DFT results

r2SCAN+U run on Fe3V2O8 (C2/m) (remark: the magnetic order is undecided) finished: site magnetic moment (max.) = 3.92 μB, saturation magnetic polarisation J_s = 0.16 T, absolute spin polarisation at the Fermi level = 100 %, magnetic energy difference ΔE = E_other − E_FM (lowest-energy other order) = -140 meV per magnetic atom